the splitting of RhO(g) into atomic rhodium and atomic oxygen was studied in B2GP-PLYP-D3(BJ)//ωB97X-D3(BJ) (remark: not checked against measurements; a ground state's spin is unsure; an atom's spin-orbit lowering may be too small), where its D_0 equals 4.26 eV.

Within r2SCAN-D4//ωB97X-D3(BJ), the gas-phase dissociation BaMe2 → BaMe + CH3 (remark: not checked against measurements) is found to have a D_0 of 1.90 eV.

Within ωB97M-V//ωB97X-D3(BJ), the gas-phase dissociation Se(SiMe3)Cl → SeCl + SiMe3 (remark: not checked against measurements) is found to have a D_0 of 3.41 eV.

Within ωB97M-V//ωB97X-D3(BJ), the reaction WO₂(OH)(g) → WO₂(g) + OH(g) (remark: not checked against measurements; spin-contaminated) is found to have a D_0 of 5.32 eV.

the gas-phase dissociation Ru(dmbd)(CO)2 → Ru(dmbd)(CO) + CO (dmbd: 2,3-dimethylbutadiene) was studied in ωB97M-V//ωB97X-D3(BJ) (remark: not checked against measurements), where its D_0 equals 1.76 eV.

SiHClBrI → SiHClBr + I (gas phase) was studied in ωB97M-V//ωB97X-D3(BJ) (remark: not checked against measurements), where its D_0 equals 3.08 eV.

Within PBE0-D3(BJ)//ωB97X-D3(BJ), S₂Cl₂ → SSCl + Cl (gas phase) (parent molecule: disulfur dichloride) (remark: not checked against measurements) is found to have a D_0 of 2.18 eV.

the gas-phase dissociation CuCl(CNMe) → CuCl + CNMe (CNMe: methyl isocyanide) was studied in r2SCAN-D4//ωB97X-D3(BJ) (remark: not checked against measurements), where its D_0 equals 2.67 eV.

Within PBE0-D3(BJ)//ωB97X-D3(BJ), the gas-phase dissociation CF2ClBr → CF2Cl + Br (remark: not checked against measurements) is found to have a D_0 of 2.68 eV.

Within B2GP-PLYP-D3(BJ)//ωB97X-D3(BJ), the gas-phase dissociation GeMe3(OCH2CF3) → GeMe3 + OCH2CF3 (remark: not checked against measurements) is found to have a D_0 of 4.25 eV.

Within B2GP-PLYP-D3(BJ)//ωB97X-D3(BJ), TeOF₃ → TeOF₂ + F (gas phase) (remark: not checked against measurements) is found to have a D_0 of 1.71 eV.

Within CCSD(T)//ωB97X-D3(BJ), the gas-phase dissociation InCl2(AsH3) → InCl(AsH3) + Cl (remark: not checked against measurements) is found to have a D_0 of 1.97 eV.